Simulation summary

ZrTiSi2 (Amm2); r²SCAN+SOC; E_f: -0.85 eV per atom
Zn4P2IBr (I-4); PBEsol (remark: doubtful); mh* (harmonic average over directions): 0.333 mₑ
In2Ga (C2/m), on the lattice of In2Sn; PET-MAD-S 1.6 (machine-learned potential) (remark: without LO-TO splitting); highest Γ-point phonon frequency: 102 cm-1
Cs2GeF2Cl4 (I4/mmm), +2% biaxial strain in the (001) plane; PBEsol; static εr: 6.8